Simulation summary

[r2SCAN] Pb2CaRaF8 in P4/mmm: ρ = 6.66 g/cm3, formation energy with respect to competing phases = 41 meV atom⁻¹, atomisation energy per atom = 4.67 eV atom⁻¹